Calculated properties

- monoclinic HfO$_{2}$ in P2$_{1}$/c, no. 14, C–Y complex (C$_{\mathrm{O}}$–Y$_{\mathrm{Hf}}$), charge +3, at a 3-fold site of O, C1 symmetry, local vibrational mode: the highest of 2, mainly a stretch of O-C: r2SCAN (remark: its lab check passed, but had no case like this) harmonic vibrational frequency 1372 1/cm, harmonic LVM frequency (defect carbon as ¹³C instead of ¹²C) 1336 1/cm, harmonic frequency ω with an O atom 1.29 Å away from the defect's C labeled as ¹⁸O instead of ¹⁶O 1354 1/cm
- gaseous ZnEt(iBu)⁺, doublet, cation of: ethyl(isobutyl)zinc: ωB97X-D3(BJ) Zn Hirshfeld charge 0.56 e, Hirshfeld partial charge on the ethyl (Et) ligand 0.19 e, Hirshfeld charge on the isobutyl ligand 0.25 e, Zn Hirshfeld spin population 0.04, Hirshfeld spin population summed over the atoms of the ethyl ligand 0.48, Hirshfeld spin population on the isobutyl ligand 0.48
- gas-phase reaction CoCp(CO) + Si(OH)(CH3)(OSiH3)2 → CoH(OSi(CH3)(OSiH3)2)Cp(CO), second reactant: a molecular model of a silanol beside a methyl; surface modeled: a low-k organosilicate: ωB97X-D3(BJ) entropy change from separated reactants to the triplet-path TS at 298 K and 1 bar -188.5 J/(mol K), ΔZPVE from separated reactants to the transition state on the triplet PES -9.8 kJ/mol
- hydroxylated m-ZrO$_{2}$($\bar{1}$11) with 4.5 × 10¹⁴ bridging OH/cm², reaction O-H* + Zr(NMe2)4 → O-Zr(NMe2)3* + HNMe2 (Zr(NMe2)4 = tetrakis(dimethylamido)zirconium), in-plane cell area 1.33 nm²: optB88-vdW//r2SCAN+rVV10 (remark: r2SCAN+rVV10 missed its lab check on barriers; a lower path may exist) TS energy relative to separated reactants -2.34 eV
- the reaction Al(CH3CH(CH2)CH3)2(CH3)* → Al(CH3CH(CH2)CH3)2* + CH3* on Al-terminated γ-TiAl(110): harmonic transition-state theory on RPBE//rev-vdW-DF2 (remark: the reactant is unbound in this method, so this means little) lg(k$_{fwd}$/s⁻¹) at 200 °C 12.6, lg(k$_{fwd}$/s⁻¹) at 300 °C 12.6, lg(k$_{fwd}$/s⁻¹) at 400 °C 12.7
- gaseous Ge(CH2Ph)Cl3, name: (benzyl)trichlorogermane: ωB97X-D3(BJ) Ge Hirshfeld charge 0.42 e, Hirshfeld charge on the benzyl ligand 0.00 e, partial charge per Cl atom (Hirshfeld) -0.15 e
- β-Si3N4(0001) with 6.0 OH and 6.0 NH per nm², etch step (*N)2(*NH)Si(OH) + HF(g) → (*N)(*NH)SiF(OH) + *NH (HF breaking the Si-N back bond (to *N)), 1.50 nm² cell: r2SCAN+rVV10 (remark: the surface is metastable, as it has a lower form) product Si-F bond length (new bond) 1.61 angstrom, product N-H bond length (new bond) 1.02 angstrom
- reaction Mo((CH3)3CN)2(N(CH3)2)2(NH)* → Mo((CH3)3CN)2(N(CH3)2)(NH)* + N(CH3)2* on Mo/N-terminated β-Mo2N(001): harmonic transition-state theory on rev-vdW-DF2 (remark: this method missed its lab check on barriers) lg(k$_{fwd}$/s⁻¹) at 200 °C 9.0, lg(k$_{fwd}$/s⁻¹) at 300 °C 9.6, lg(k$_{fwd}$/s⁻¹) at 400 °C 10.0
- adsorbed SiHOC(CH$_{3}$)(CHC(CH$_{3}$)(O)) on PtSi(011) (Si termination, lattice parameters b < a < c): rev-vdW-DF2 closest O(ads)–Si(surf) contact 1.69 angstrom, closest C(ads)–Si(surf) contact 2.00 angstrom, shortest silicon-silicon bond from adsorbate to surface 2.35 angstrom, closest Si(ads)–Pt(surf) contact 2.39 angstrom, max. C-C bond length (adsorbate) 1.52 angstrom, largest C-O bond length inside the adsorbate 1.43 angstrom
- F⁻-induced Si–N bond scission in Si(NH$_{2}$)$_{2}$F-NHSiH$_{3}$ (a cluster representing silicon nitride) in water, plus 6 explicit H2O, etchant conc. 1 M, proceeding associatively: B3LYP-D4/C-PCM (remark: this method missed its lab check; probably overstates the barrier, as another protonated group would leave first; ωB97M-V's Si-N barriers are far below those from measured etch rates) Gibbs free energy rise ΔG (25 °C, between the two barrier-defining points of ωB97M-V) 61.5 kJ/mol
- InGaZnO$_{4}$ in the amorphous phase, Ga atom (bonded to 4 O; 2.60 Å from the defect) at an O vacancy (charge 0; the missing O was bonded to 1 In, 1 Ga and 1 Zn; nearest metals Zn at 1.6 Å, Ga at 1.9 Å, In at 1.9 Å, Ga at 2.6 Å and Ga at 3.0 Å): r2SCAN (remark: not checked against measurements; a learned potential made the glass; with the core hole its sign may differ) initial-state ΔBE(Ga 1s) vs. the Ga mean in the defect-free film -0.26 eV, initial-state gallium 1s core-electron binding energy minus that of the same atom without the defect -0.21 eV
- CuH$_{2}$ → CuH + H (gas phase): PBE0-D3(BJ)//ωB97X-D3(BJ) (remark: not checked against measurements; the double hybrid and the other functionals disagree) bond dissociation energy (BDE) at 0 K 1.32 eV
- amorphous GaZnO_x (Ga/Zn = 1/5), O atom (bonded to 4 Zn at 1.92 to 2.20 Å), pristine, quenched model 2: HSE06 on r2SCAN geometries (remark: such values missed their lab check; a learned potential made the glass) nuclear quadrupole coupling constant C_Q of ¹⁷O -2.80 MHz
- alpha-GaN, Na dopant on a Ga site (Na$_{\mathrm{Ga}}$), charge +1, spin 3/2, about C3v symmetry, nucleus: Ga with 4 N at 1.94 to 1.95 Å, 3.45 Å from the atom with the most spin, mean of 3 alike: r2SCAN on HSE06 geometries (remark: the sign means little, as η is near 1) C$_{Q}$(⁶⁹Ga) 2.15 MHz
- near-interface H_i at the Al$_{0.25}$Ga$_{0.75}$N(0001)/Al$_{2}$O$_{3}$ interface, 5.0 Å into the Al0.25Ga0.75N from interface 2, the N face, (000-1), of Al0.25Ga0.75N against Al2O3, bonded to 1 Ga + 1 N at charge +1, bonded to 1 Al + 2 Ga at charge -1: r2SCAN (remark: one site in one model; a metastable level in HSE06; the same calculation in HSE06 missed its lab check) energy of the 0/-1 transition level relative to the valence-band edge of Al$_{0.25}$Ga$_{0.75}$N 1.53 eV
- diffusion of the Al vacancy along the coincidence interface of Al3Sc(111) with N-terminated TiN(111), matched at 1:4 surface cells, rotated by 0°, TiN strained by -3.4% and -3.4%: PBEsol (remark: the same calculation in r2SCAN missed its lab check; an idealized interface) barrier height for diffusive migration along [10$\bar{1}$] 1.28 eV, barrier height for diffusive migration along [$\bar{1}$2$\bar{1}$] 1.28 eV, lowest activation energy for migration along the boundary minus that in the bulk 0.29 eV, migration barrier in the easiest direction minus the bulk's, plus the segregation energy 0.00 eV